Task: estimate the TASK result for an In dangling bond (backed by two As and two O) with Si in place of the In near the interface of Al2O3 on In-terminated InAs(001) (1.0 Å into the InAs from interface 1, the upper cation-terminated (001) face of InAs against Al2O3) (remark: one site in one model; one charge is only metastable; the same calculation in HSE06 missed its lab check).
Answer: Et − Ev (+2/+1), InAs 1.16 eV